HCOOH* dissociation into HCO* and OH* on Ir(211) / RPBE//rev-vdW-DF2 (remark: not checked against measurements) / ΔE_rxn (species adsorbed separately): -0.78 eV
amorphous Si3N4 with 4.3 NH2 and 4.3 NH per nm², reaction Mo(CO)6 → MoC6O6(NH2)* (in which the surface's Si-N bond parts, with what it took from the surface in brackets) at a full inhibitor layer of HCOOH (bound by HCOOH + NH2* → CHO2* + NH3; 4.3 per nm²), less one molecule per cell,, 1.16 nm² cell / r2SCAN+rVV10 (remark: not checked against measurements; its edge-sharing tetrahedra may be unusually reactive; one patch of a glass that a learned potential made; the slab has a lower form) / ΔE, separated reactants → adsorbed products: -0.80 eV
amorphous Ta2O5 with 4.7 OH per nm², reaction [C2H3O2]* + MoO2Cl2 → Cl* + [C2H3O2]MoO2Cl* at a full inhibitor layer of acetic acid (bound by AcOH + OH* → C2H3O2* + H2O; 3.9 per nm²), less one molecule per cell,, 1.27 nm² cell / optB88-vdW//r2SCAN+rVV10 (remark: not checked against measurements; in the adsorbed product the ligand only bridges to the surface; one patch of a glass that a learned potential made; the slab has a lower form) / ΔE, separated reactants → adsorbed products: -1.21 eV
Cl-terminated Si(100)-(2×1), one Cl per surface dimer atom, reaction Ge2H6 → GeH2(GeH3)* + H* (opening one of the surface's Si-Si bonds), surface cell area 1.18 nm² / optB88-vdW//r2SCAN+rVV10 (remark: not checked against measurements) / ΔE, separated reactants → adsorbed products: 0.39 eV
the reaction Al(N(CH3)2)2Cl* → Al(N(CH3)2)Cl* + N(CH3)2* on Al-terminated Al3Ta(110) / rev-vdW-DF2 (remark: this method puts whole depositions too far uphill) / ΔE_rxn (species adsorbed separately): 0.39 eV
Ti(NH₃)F₄* dissociation to Ti(NH₂)F₄* + H* on the TiN(100) surface exposing both N and Ti / rev-vdW-DF2 (remark: this method puts whole depositions too far uphill) / ΔE_rxn (species adsorbed separately): 0.48 eV
dissociation of adsorbed SiHBr₃ into adsorbed SiBr₃ and H on Mo(110) / optB88-vdW//rev-vdW-DF2 (remark: not checked against measurements) / ΔE_rxn (species adsorbed separately): -1.33 eV
reaction Mo(NH3)(Cp)* → Mo(Cp)* + NH3* on Mo/N-terminated β-Mo2N(001) / optB88-vdW//rev-vdW-DF2 (remark: this method puts whole depositions too far uphill; the program warned about an electronic state) / ΔE_rxn (species adsorbed separately): -0.74 eV
bare W(110), reaction Mo(NtBu)2(NMe2)2 → Mo(NtBu)2(NMe2)* + NMe2* (Mo(NtBu)2(NMe2)2 = bis(tert-butylimido)bis(dimethylamido)molybdenum) at a full inhibitor layer of bis(dimethylamino)dimethylsilane (bound by SiMe2(NMe2)2 → SiC4H12N* + C2H6N*; 1.3 per nm²), 1.48 nm² cell / rev-vdW-DF2//r2SCAN+rVV10 (remark: not checked against measurements; a product has no bond to the surface, and might desorb; the inhibitors move aside, over an unknown barrier) / ΔE, separated reactants → adsorbed products: 0.48 eV
reaction AlCpI2* → AlCpI* + I* on Al/Ir-terminated IrAl(110) / optB88-vdW//rev-vdW-DF2 (remark: this method puts whole depositions too far uphill) / ΔE_rxn (species adsorbed separately): -0.35 eV
CCHCH₂CCCHCHC* dissociation into CHCCCH₂CHC* and CHC* on Rh(211) / r2SCAN+rVV10//rev-vdW-DF2 (remark: not checked against measurements; the slab's lower magnetic state isn't used) / ΔE_rxn (species adsorbed separately): -0.43 eV
amorphous HfSiO4, reaction Hf-O + H2 → Hf-H + H-O of one molecule with one Hf-O bond, at one 2.07 Å bond picked as typical, with the attacked Hf bonded to 6 O, and the leaving O to 1 Si and 2 Hf at angles of 100° and 141° to the bond / r2SCAN on r2SCAN+rVV10 geometries (remark: the same calculation in r2SCAN+rVV10 missed its lab check on reaction energies; a learned potential made the glass; other bonds change too; the search is unsure in glasses with a metal; the attacked bond doesn't fully break) / E(product) − E(empty glass) − E(free molecule): 1.52 eV
amorphous SiO2 with 4.1 OH per nm², reaction WF6 → WF5* + F* at a full inhibitor layer of bis(dimethylamino)dimethylsilane (bound by SiMe2(NMe2)2 + H* → SiC4H12N* + C2H7N; 2.1 per nm²), 1.45 nm² cell / r2SCAN+rVV10 (remark: not checked against measurements; a product has no bond to the surface, and might desorb; a surface atom is drawn up, over an unknown barrier; one patch of a glass that a learned potential made; the slab has a lower form) / ΔE, separated reactants → adsorbed products: -0.70 eV
splitting of CHCHCH* into C₂H₂* and CH* on the tetragonal MoSi₂(112) surface with silicon as the outermost layer / rev-vdW-DF2 (remark: not checked against measurements; the surface itself rearranges) / ΔE_rxn (species adsorbed separately): -0.21 eV
the reaction cyclo[CCCH(O)CHCHCH]* → CHCHCHCCCHO* on Ru(10-11) / rev-vdW-DF2 (remark: not checked against measurements) / ΔE_rxn (species adsorbed separately): -0.74 eV
the reaction HCN* → CN* + H* on Si-terminated CoSi2(111) / RPBE//rev-vdW-DF2 (remark: not checked against measurements) / ΔE_rxn (species adsorbed separately): 0.26 eV
the reaction OH* → H* + O* on Ni(111) / r2SCAN+rVV10//rev-vdW-DF2 (remark: not checked against measurements) / ΔE_rxn (species adsorbed separately): -0.03 eV
HI* + O* → OH* + I* step on the Si-terminated (110) facet of Mo₃Si / rev-vdW-DF2 (remark: not checked against measurements) / ΔE_rxn (species adsorbed separately): -1.02 eV
SiICH₂CHCH₂(ads) → CH₂CHCH₂(ads) + SiI(ads) on δ-Ni₂Si(100) with Ni termination, axes b < a < c / RPBE//rev-vdW-DF2 (remark: not checked against measurements; a bond is so stretched that an adsorbate may be little more than its pieces) / ΔE_rxn (species adsorbed separately): 0.16 eV
the reaction cyclo[CH(SiCl)CHCHCHCH]* → (Cp)* + SiCl* on Si-terminated TaSi2(10-12) / RPBE//rev-vdW-DF2 (remark: not checked against measurements) / ΔE_rxn (species adsorbed separately): -0.30 eV
dissociation of adsorbed CFO into adsorbed CF and O on Cu(111) / rev-vdW-DF2 (remark: not checked against measurements) / ΔE_rxn (species adsorbed separately): 1.31 eV
decomposition of adsorbed Al(CH₃)₂Cl to adsorbed Al(CH₃)Cl and adsorbed CH₃ on Al-terminated θ-CuAl₂(001) / rev-vdW-DF2 (remark: this method puts whole depositions too far uphill) / ΔE_rxn (species adsorbed separately): -0.08 eV
hydrogen loss from adsorbed CH₂CHCHCCH₂ (CH₂CHCHCCH₂* → CH₂CCHCCH₂* + H*) on the Ni/Si-terminated NiSi(010) slab with bulk axes b < a < c / r2SCAN+rVV10//rev-vdW-DF2 (remark: not checked against measurements) / ΔE_rxn (species adsorbed separately): -0.03 eV
dissociation of adsorbed CoHCl into adsorbed CoCl and H on Co(0001) / r2SCAN+rVV10//rev-vdW-DF2 (remark: this method puts whole depositions too far uphill) / ΔE_rxn (species adsorbed separately): -0.27 eV